Calculated properties

crystal & case & method & remark & result \\
\hline
TaN/Al0.67Sc0.33N/TaN stack in short circuit ((0001)-oriented wurtzite film, Ta-terminated (111) electrodes) & 8 cation planes thick, ordered alloy with zigzag chains of the rarer cation, rock-salt TaN strained to fit the film, abrupt single-domain model, polarized from bottom to top, with one N moved from the film's outermost layer into the electrode at the bottom interface, one per 55 Å², neutral cell, planes counted from the interface that the polarization points away from & r²SCAN+rVV10 & not checked against measurements; the electrode is strained by up to 5.4%; an electrode reconstructed & defect-induced band shift relative to the Fermi level in cation plane 7 -0.09 eV; defect-induced band shift relative to the Fermi level in cation plane 8 -0.01 eV \\
BH2 on iridium(111) with a Me-amd precoverage of 2.5 per nm² & 1.61 nm² cell, Me-amd: N,N'-dimethylacetamidinate & RPBE//rev-vdW-DF2 & the same calculation in rev-vdW-DF2 missed its lab check on clean surfaces & formation energy (against BH3(g) and H2(g)) -1.39 eV \\
amorphous In-Zn-O with In:Zn = 5:1 & O atom (bonded to 4 In; 3.98 Å from the defect) at an O vacancy holding one H (charge +1; as H on metal; the missing O was bonded to 3 In; nearest metals In at 2.0 Å, In at 2.0 Å, In at 2.2 Å, Zn at 3.3 Å and In at 3.6 Å) & LAK on r²SCAN geometries & such values missed their lab check; a learned potential made the glass & quadrupole coupling C_Q of ¹⁷O -2.89 MHz \\
gaseous Mg(NEtMe)2 & name: bis(ethylmethylamido)magnesium & binary-encounter-Bethe (BEB) theory on G0W0 levels//ωB97X-D3(BJ) & this method missed its lab check & peak total electron-impact ionization cross section 26.6 Å² \\
H3O⁺-promoted hydrolysis of the Si–H bond of Si(OH)3-H in aqueous acid & plus 3 explicit H2O, etchant conc. 1 M, proceeding associatively & DLPNO-CCSD(T)/CBS//B3LYP-D4 plus ωB97M-V/SMD solvation & this method missed its lab check; in ωB97M-V/SMD it lies below a neighboring minimum, so is no barrier from that side; probably too high, as the hydronium must stay beside the bond & Gibbs energy of the first transition state relative to the separated reactants (Si-O forms and H transfer, 25 °C) 65.2 kJ/mol \\
α-cristobalite SiO2(101) with 4.9 single silanols per nm² & reaction O-AlEt2* + H2O2 → O-AlEt(OOH)* + C2H6 (co-reactant's ligand exchange; following O-H* + AlEt3 → O-AlEt2* + C2H6; the grafted Al is bonded to one O and one OH of the surface), 1.63 nm² cell & HSE06-D3(BJ)//r²SCAN+rVV10 with a CCSD(T) cluster correction & not checked against measurements; includes a rearrangement of the surface & adsorption energy before reaction (negative if bound) -0.85 eV \\
baddeleyite-type hafnium dioxide & Li-C pair (Li_i–C_O), defect charge -1, O site with CN = 4, host d(O–Hf) = 2.14–2.25 Å & r²SCAN & - & Bader charge of O (one atom 2.7 Å from the defect's centre) -1.35 e; Bader charge of Hf (one atom 3.2 Å from the defect's centre) 2.51 e; Bader charge of O (one atom 3.3 Å from the defect's centre) -1.34 e; Bader charge of Hf (one atom 3.5 Å from the defect's centre) 2.61 e; Bader charge of O (one atom 3.6 Å from the defect's centre, the lower in value of 2 sorts there) -1.35 e; Bader charge of O (one atom 3.6 Å from the defect's centre, the higher in value of 2 sorts there) -1.29 e \\
cleavage of CH3NH2* into CH3NH* + H* on a D0₂₃ ZrAl3(110) slab terminated by Al & - & rev-vdW-DF2 & not checked against measurements & reaction energy (each species adsorbed separately) -0.79 eV \\
a single Ni adatom on Al(111) under 1.5% of biaxial compression & - & r²SCAN+rVV10 & - & energy change on exchange with a surface atom -1.144 eV \\
diamond (carbon) & N-Mg pair (N_C–Mg_C), charge 0, spin 1/2, about Cs symmetry, nucleus: C with 3 C at 1.48 to 1.49 Å and 1 Mg at 1.87 Å, with the most spin & HSE06 & - & isotropic ¹³C hyperfine coupling a 71.9 MHz; axial ¹³C hyperfine coupling b (A∥ = a + 2b) 59.3 MHz; net spin on the atom (in its Voronoi cell) 0.478 electrons; net s spin on the atom (in its PAW sphere) 0.021 electrons; net p spin on the atom (in its PAW sphere) 0.320 electrons \\
interstitial oxygen near the interface between amorphous ZrO2 and the underlying amorphous Al2O3 & 0.2 Å from interface 2 inside amorphous Al2O3, coordinated by 1 Al + 1 O + 2 Zr in the 0 charge state and by 1 Al + 2 Zr in the -2 state & TASK & one site in one model; a metastable level in HSE06; not converged with the cell's size; the same calculation in HSE06 missed its lab check & transition level above valence band of amorphous ZrO2 (-1/-2) 1.05 eV \\
fluorinated monoclinic ZrO2(001) surface with 7.5 bridging F atoms per nm² & surface Zr atom (bonded to 4 O and 2 F, and to Cl of the adsorbate; 0.9 Å below the adsorbate-free surface's top heavy atom) beside reacted SiMe3Cl (split into C3H9Si (on O) and Cl (on Zr)), at a coverage of 0.93/nm² & PBEsol ΔSCF on r²SCAN+rVV10 geometries & its lab check passed, but had no case like this; other products may be lower; less sure for a transition metal in a compound & core-level Zr 3d5/2 binding-energy shift (relative to the substrate's own line) 0.40 eV \\
TiI4* → TiI3* + I* on C54-TiSi2(111), Si-terminated, 5.9 I nm⁻² precoverage & lateral cell area: 1.36 nm² & r²SCAN+rVV10//rev-vdW-DF2 & the same calculation in rev-vdW-DF2 missed its lab check on clean surfaces' barriers; the layer has a lower arrangement that the search missed; the surface itself rearranges; only an estimate, as no saddle converged; it binds differently on the clean surface; the clean surface's value is doubtful & energy of the transition state less that on the clean surface, both relative to the gas 3.57 eV \\
Si46N32C26H28 model of a-SiCN:H at 21 at% H & reaction Si-H + H2 → Si-H + H2 of one molecule with one Si-H bond, at one 1.49 Å bond picked for a low transition state, with the attacked Si bonded to 1 H, 1 N and 2 C, and the leaving H to 1 Si, with the molecule beside it, before it reacts & r²SCAN+rVV10 & the glass is a bond-switching model & distance from the attacked Si to the leaving H 1.49 Å; distance from the attacked Si to the molecule's attacking H 4.54 Å; distance from the molecule's attacking H to the transferred H 0.75 Å; distance from the leaving H to the transferred H 3.13 Å \\
tetragonal MoSi2(110)/graphene-bilayer coincidence interface with Mo replacing Si & antisite coverage 1 atom per 0.71 nm², 4 surface cells matched to 13, twisted by 13.9°, graphene lattice strained 2.1% and 1.8% & r²SCAN+rVV10 & not checked against measurements; an idealized interface, with no sites tried inside the graphene & free-surface segregation energy from a substitutional site in bulk MoSi2 (negative if bound) (antisite atom on the graphene fracture surface) 3.20 eV \\
N2H4(ads) → NH2NH(ads) + H(ads) on acetylacetonate-covered Rh(211) (1.7 ligands/nm²) & 1.78 nm² cell, acac: acetylacetonate & RPBE//rev-vdW-DF2 & any barrier to entering the layer is left out & energy of the transition state relative to the gas-phase reactant 0.13 eV \\